Crystal; Space group; Method; Result
orthorhombic BaAuUTe3; Cmcm; r2SCAN+rVV10; computed E_g^SOC 0.00 eV
BaSrAu2P2; P-3m1; DFT-r2SCAN; "magnitude of the Sr quadrupole coupling constant 7.92 MHz; highest Sr NQR frequency 1.32 MHz; zz component of the P electric-field-gradient tensor in its principal axis system -6.92 ×10²¹ V/m²; phosphorus electric field gradient (EFG) asymmetry parameter 0.00"